We ran harmonic transition-state theory on optB88-vdW//rev-vdW-DF2 on the reaction MoCp(CO)2(NO)* → MoCp(CO)(NO)* + CO* on Mo(110) precovered with 4.6 H per nm² (in-plane cell area 1.75 nm²) (remark: the same calculation in rev-vdW-DF2 missed its lab check on clean surfaces' barriers; may be too fast, as any rise to the separated fragments isn't counted) and found that its log10 of the forward rate coefficient in s⁻¹ at 200 °C is 7.7, its log10 of the forward rate coefficient in s⁻¹ at 300 °C is 8.7, its log10 of the forward rate coefficient in s⁻¹ at 400 °C is 9.4 and its log10(reaction probability per collision from the gas) at 300 °C, site blocking by the layer ignored is 0.0.